Computed values

Compound, System, Method, Remark, Result
α-cristobalite SiO2(101) surface with 4.9 single silanols/nm², "etch step (*O)3Si(CF3) + H2O(g) → (*O)2Si(CF3)(OH) + *OH (H2O breaking the Si-O back bond), computational cell spanning 1.63 nm² in the surface plane", RPBE//r2SCAN+rVV10, not checked against measurements, "adsorption energy before reaction (negative if bound) -0.23 eV; reaction energy (from the separated reactants to the product) 0.38 eV; reaction energy (from the separated reactants to the product, at the best site found) 0.26 eV"
β-Si3N4(0001) with 6.0 NH2/nm² and 6.0 NH/nm², "band of the rock of CH3 bonded to Si (the 2nd highest in wavenumber of 3 such; one mode per cell) at the reacting site after the step N-H* + SiMe3Cl → N-SiMe2Cl* + CH4, cell covering 1.5 square nanometres", HSE06-D3(BJ), such values missed their lab check in r2SCAN+rVV10; the product may have lower forms, harmonic wavenumber 767 cm-1